Simulation summary

[rev-vdW-DF2] AlB₄N₃P₂ (space group Cm): V/N = 12.5 Å³ per atom
[PBEsol] FeCl₂ (space group R3̄m) (remark: doubtful: it includes the strain energy of another functional's geometry): ΔHf = -0.75 eV/atom; vs experiment: formation enthalpy = -341.7 kJ/mol (lawrencite, 298.15 K)
[PBEsol] Nd₂AgGa (space group P4/mmm), at a pressure of 6 GPa: unit-cell edge length a = 3.466 Å, unit-cell edge length c = 7.372 Å, density = 8.737 g/cc, average nearest-neighbour interatomic distance = 3.045 Å, average Nd-site bond length (14 nearest neighbors) = 3.270 Å
[PET-OMAD-S (machine-learned potential)] ordered WGe₀.₅Si₁.₅ (space group Cmmm): lowest zone-centre optic mode frequency (negative when imaginary) = 108.9 cm⁻¹